| formula | system | method | mean distance from O to 3 W neighbours (for the defect's O) [Å] | mean distance from Cl to 3 W neighbours (for the defect's Cl) [Å] | net spin moment [μB] |
|---|---|---|---|---|---|
| 2H-Se2W | Cl-for-Se substitution adjacent to an O-for-Se substitution, 2H structure, cell fixed at measured values, net charge +1, local symmetry C_3v | r²SCAN | 2.058 | 2.491 | 0 |